{"compound": "aq. reaction producing H2O + SiH2(OH)(OGeH3) from H2O2 + SiH2(OH)(GeH3)", "system": "in pure water, 1 M undissociated molecules, continuum solvation only", "method": "LC-ωPBE-D3(BJ)/SMD//B3LYP-D4", "remark": "checked against only a few measurements", "Gibbs energy of reaction at 25 °C [kJ/mol]": -454.2}
{"compound": "aq. reaction producing HCl + Ge(OH)2(GeH3)(OGeH3) from HOCl + Ge(OH)2(GeH3)2", "system": "in pure water, 1 M undissociated molecules, continuum solvation only", "method": "ωB97M-V/SMD//B3LYP-D4", "remark": "checked against only a few measurements", "Gibbs energy of reaction at 25 °C [kJ/mol]": -293.3, "electronic energy of reaction [kJ/mol]": -296.0}
{"compound": "the aqueous reaction HF + Zr(OH)3(NHZr(OH)3) → Zr(OH)3(NH2) + ZrF(OH)3", "system": "undissociated molecules at 1 mol/L in pure water, no explicit solvent", "method": "ωB97M-V/SMD//B3LYP-D4", "remark": "checked against only a few measurements; the continuum hydrates HF too weakly", "Gibbs energy of reaction at 25 °C [kJ/mol]": -130.4, "electronic energy of reaction [kJ/mol]": -114.0}
{"compound": "aq. reaction producing SiF2(GeH3)2 + GeH4 from HF + SiF(GeH3)3", "system": "in pure water, 1 M undissociated molecules, continuum solvation only", "method": "ωB97M-V/C-PCM//B3LYP-D4", "remark": "checked against only a few measurements", "Gibbs energy of reaction at 25 °C [kJ/mol]": -117.3}
{"compound": "the aqueous reaction H2SO4 + In(OH)2(PH2)(H2O) → S(O)2(OH)(OIn(OH)2(H2O)) + PH3", "system": "undissociated molecules at 1 mol/L in pure water, no explicit solvent", "method": "ωB97M-V/SMD//B3LYP-D4", "remark": "checked against only a few measurements", "Gibbs energy of reaction at 25 °C [kJ/mol]": -62.7, "electronic energy of reaction [kJ/mol]": -78.0}
{"compound": "aq. reaction producing SiF(OH)(NH2)(SiH3) + H2 from HF + SiH(OH)(NH2)(SiH3)", "system": "in pure water, 1 M undissociated molecules, continuum solvation only", "method": "PBE0-D3(BJ)/SMD//B3LYP-D4", "remark": "checked against only a few measurements; the continuum hydrates HF too weakly", "Gibbs energy of reaction at 25 °C [kJ/mol]": -115.9}
{"compound": "aq. reaction producing CH3COOH + Si(OH)(GeH3)3 from CH3C(O)OOH + SiH(GeH3)3", "system": "in pure water, 1 M undissociated molecules, continuum solvation only", "method": "ωB97M-V/SMD//B3LYP-D4", "remark": "checked against only a few measurements", "Gibbs energy of reaction at 25 °C [kJ/mol]": -400.2, "electronic energy of reaction [kJ/mol]": -406.8}
{"compound": "aq. reaction producing H2O + Ge(OH)2(SiH3)2 from H2O2 + GeH(OH)(SiH3)2", "system": "in pure water, 1 M undissociated molecules, continuum solvation only", "method": "r²SCAN-D4/SMD//B3LYP-D4", "remark": "checked against only a few measurements", "Gibbs energy of reaction at 25 °C [kJ/mol]": -369.2}
{"compound": "aq. reaction producing GeH3(NH2) + GeF(OH)3 from HF + Ge(OH)3(NHGeH3)", "system": "in pure water, 1 M undissociated molecules, continuum solvation only", "method": "LC-ωPBE-D3(BJ)/SMD//B3LYP-D4", "remark": "checked against only a few measurements; the continuum hydrates HF too weakly", "Gibbs energy of reaction at 25 °C [kJ/mol]": -32.5}
{"compound": "the aqueous reaction HOOCCOOH + In(OH)2(OGa(OH)2(H2O))(H2O) → In(OH)2(OC(O)(C(O)(OH)))(H2O) + Ga(OH)3(H2O)", "system": "undissociated molecules at 1 mol/L in pure water, no explicit solvent", "method": "LC-ωPBE-D3(BJ)/SMD//B3LYP-D4", "remark": "checked against only a few measurements", "Gibbs energy of reaction at 25 °C [kJ/mol]": -7.3}
{"compound": "aq. reaction producing H2O + Si(OH)3(OSiH2OH) from H2O2 + Si(OH)3(SiH2OH)", "system": "in pure water, 1 M undissociated molecules, continuum solvation only", "method": "PBE0-D3(BJ)/SMD//B3LYP-D4", "remark": "checked against only a few measurements", "Gibbs energy of reaction at 25 °C [kJ/mol]": -557.0}
{"compound": "reaction HF + Zn(OH)(OZn(OH)(H2O)2)(H2O)2 → ZnF(OH)(H2O)2 + Zn(OH)2(H2O)2 in water", "system": "in pure water, 1 M undissociated molecules, continuum solvation only", "method": "ωB97M-V/C-PCM//B3LYP-D4", "remark": "checked against only a few measurements", "Gibbs energy of reaction at 25 °C [kJ/mol]": 21.1}